Simulation summary

- sapphire (Al2O3), Ir in an interstitial position, charge -1, atom: Ir with 3 O at 1.99 to 2.41 Å and 3 Al at 2.20 to 2.29 Å, part of the defect: r2SCAN ΔSCF (remark: such values missed their lab check, which had only other elements; the frozen core may make Ir's shifts too large) ΔEB(Ir 4f) relative to Ir_Al (q = 0) -3.86 eV, initial-state Ir 4f binding-energy shift with respect to the Ir_Al defect with charge 0 -3.59 eV, core-hole screening contribution to the Ir 4f binding-energy shift with respect to substitutional Ir_Al with charge 0 -0.27 eV
- β-Si3N4, Ir in an interstitial position, charge -1, atom: Ir with 4 N at 2.15 to 2.78 Å and 4 Si at 2.29 to 2.72 Å, part of the defect: HSE06 ΔSCF on r2SCAN geometries (remark: such values missed their lab check, which had only other elements; the frozen core may make Ir's shifts too large) Ir 4f binding energy minus that of interstitial iridium in charge state -3 1.05 eV
- monoclinic HfO2 (P21/c), interstitial Ir, charge +3, atom: Ir with 6 O at 2.03 to 2.17 Å and 2 Hf at 2.60 Å, part of the defect: HSE06 ΔSCF on r2SCAN geometries (remark: such values missed their lab check, which had only other elements; the frozen core may make Ir's shifts too large) ΔEB(Ir 4f) relative to Ir_Hf (q = -1) 2.05 eV